Computed values

When holes in D022 NbAl3 (I4/mmm) is calculated with r2SCAN + SOC (remark: The undoped crystal's own electrons and holes change the coefficient by 10 μV/K or more up to 10²¹ per cm³ at 300 K, up to 10²¹ at 600 K and up to 10²¹ at 900 K, and the second set's often at heavier doping and lower temperature too. Those values hang on the overlap, and on giving electrons and holes the same relaxation time. HSE06 gives these bands no gap), the Seebeck coefficient at 300 K (doping 1e+18 per cm³) is 1 μV/K, the Seebeck coefficient at 300 K (doping 1e+19 per cm³) is 2 μV/K, the Seebeck coefficient at 300 K (doping 1e+20 per cm³) is 5 μV/K and the Seebeck coefficient at 300 K (doping 1e+21 per cm³) is 36 μV/K.

We ran r2SCAN + SOC on holes in Cu3TaTe2Se2 (Cmm2) and found that its Seebeck coefficient at 300 K (doping 1e+18 per cm³) is 399 μV/K, its Seebeck coefficient at 300 K (doping 1e+19 per cm³) is 210 μV/K, its Seebeck coefficient at 300 K (doping 1e+20 per cm³) is 80 μV/K and its Seebeck coefficient at 300 K (doping 1e+21 per cm³) is 54 μV/K.

We ran r2SCAN + SOC on electrons in MoO3 (R3c) and found that its Seebeck coefficient at 300 K (doping 1e+18 per cm³) is -660 μV/K, its Seebeck coefficient at 300 K (doping 1e+19 per cm³) is -462 μV/K, its Seebeck coefficient at 300 K (doping 1e+20 per cm³) is -266 μV/K and its Seebeck coefficient at 300 K (doping 1e+21 per cm³) is -105 μV/K.

When valence-band holes in BaPtF (barium platinum fluoride) (R-3m) is calculated with r2SCAN + SOC (remark: The undoped crystal's own electrons and holes change the coefficient by 10 μV/K or more up to 10¹⁹ per cm³ at 600 K and up to 10²⁰ at 900 K, and the second set's often at heavier doping and lower temperature too. Those values, of which some even have their sign reversed, hang on the gap, and on giving electrons and holes the same relaxation time. r2SCAN usually makes a gap too narrow. HSE06 gives these bands a gap of 0.75 eV), the Seebeck coefficient at 300 K (doping 1e+18 per cm³) is 758 μV/K, the Seebeck coefficient at 300 K (doping 1e+19 per cm³) is 560 μV/K, the Seebeck coefficient at 300 K (doping 1e+20 per cm³) is 361 μV/K and the Seebeck coefficient at 300 K (doping 1e+21 per cm³) is 161 μV/K.